DFT results

Task: estimate the HSE result for a regular As-As bond with added NH near the interface of Al2O3 on As-terminated GaAs(001) (1.0 Å into the GaAs from interface 1, the upper As-terminated (001) face of GaAs against Al2O3) (remark: one site in one model; one charge is only metastable; a lower structure may be missing; the passivant doesn't stay bonded at the defect; the defect moves or rebonds away from this site; includes a wider rearrangement of the stack; this method missed its lab check).
Answer: 0/-1 trap level above the GaAs valence band edge -0.02 eV

Task: estimate the HISS result for Ga on As's site near the interface of HfO2 on GaAs(110) (3.1 Å into the GaAs from interface 1, the upper (110) face of GaAs against HfO2, at a site bonded to 4 Ga) (remark: one site in one model; a metastable level in HSE06; the same calculation in HSE06 missed its lab check).
Answer: +1/0 trap level above the GaAs valence band edge 0.24 eV, 0/-1 trap level above the GaAs valence band edge 1.04 eV and -1/-2 trap level above the GaAs valence band edge 0.75 eV